DFT results

Within DFT (r2SCAN), Sc(i)^× in tetragonal Sc4SbTe3 [I4/mmm, #139] (32-atom simulation cell) is found to have a density of states N(E) averaged over approximately E_F ± 0.4 eV of 0.703 states/eV per atom.
Within v2-sregTM, tetragonal Ni2NbSi2 [I4/mmm, #139] is found to have a density of states N(E) averaged over approximately E_F ± 0.4 eV of 0.568 states/eV per atom.
Within DFT (LDA), Bi(As) in orthorhombic InAsS3 [Pnma, #62] (substitution level 1/8) (remark: doubtful: it includes the strain energy of another functional's geometry) is found to have a ΔE_sub of -0.84 eV.
Within HISS, monoclinic Au2TaZr7C4As2 [Cm, #8] (close dopant pair) is found to have a density of states N(E) averaged over approximately E_F ± 0.4 eV of 0.389 states/eV per atom.
Within r2SCAN+D3(BJ), a sheet of ZrW2O8 [P-3m1] (1 layer) is found to have an IP of 9.33 eV.
Within DFT-PBEsol, a (11-20)-oriented trigonal Zn2Au2LaMg surface [P-3m1, #164] (6.7 Å thick layer) is found to have a theoretical bandgap of 0.00 eV.
Within PET-OMat-S (machine-learned potential), a neutral Hf-on-Mn antisite in Hf4MnFe3 [P4/mmm] (32-atom cell, from the pure elements) is found to have a formation enthalpy of 2.33 eV.
Sr(i)^× in trigonal IrMgSrO6 [P312, #149] (27-atom simulation cell) was studied in hybrid DFT (HSE06) (remark: doubtful: the run may have ended in a false, metastable or unconverged electronic or spin state), where its density of states N(E) averaged over approximately E_F ± 0.4 eV equals 0.269 states/eV per atom.
a (10-10)-oriented rhombohedral CuPd6Ba2P surface [R-3m, #166] (7.8 Å thick layer) was studied in PET-OMat-S (machine-learned potential), where its E_surf equals 0.70 J/m².
monoclinic Ge5Te6 [C2/m, #12] was studied in DFT-PBEsol, where its heat of formation equals -0.06 eV/atom.
Within DFT (LDA), Y(Pd)^× (3-fold site) in trigonal Pd6Y2P3 [P31m, #157] (33-site supercell, all Δμ = 0 relative to the elemental phases) (remark: doubtful: it includes the strain energy of another functional's geometry) is found to have a formation enthalpy of -0.33 eV.
A neutral Al vacancy in Mn2Au3Al [P4mm] (24-atom cell, from the pure elements) was studied in PET-OMat-S (machine-learned potential), where its formation enthalpy equals 1.08 eV.
Within DFT (r2SCAN), a (10-11)-oriented rhombohedral Pd3Pt3Rh surface [R-3, #148] (11.4 Å thick layer) is found to have a density of states N(E) averaged over approximately E_F ± 0.2 eV of 1.819 states/eV per atom.
Nb(Zr) in tetragonal CoIrZr2 [P4/mmm, #123] (substitution level 1/16) was studied in hybrid DFT (HSE06) (remark: not the ground state), where its ΔE_sub equals 0.99 eV.
Within DFT (r2SCAN), Li substituting for Pd (4-fold site) in Ba2YPd3Sb4 [C222] (1 in 9) is found to have a ΔE_sub of -0.32 eV.
Within DFT-PBEsol, triclinic Hg4Au3AgS4 [P-1, #2] is found to have an atomic volume of 23.6 Å3/atom.